Simulation summary

PbHg3SeTe3 (space group No. 160)
functional: HSE06
calculated smallest direct gap: 0.258 eV

K3AuC4N4 (space group No. 161)
functional: optB86b-vdW
calculated smallest direct gap: 4.425 eV

YInGe2O7 (space group No. 5), +2% biaxial strain in (001), no Poisson relaxation
functional: HISS
calculated smallest direct gap: 5.473 eV

Sc2S2Te (space group No. 71)
functional: LDA (VWN)
calculated smallest direct gap: 1.128 eV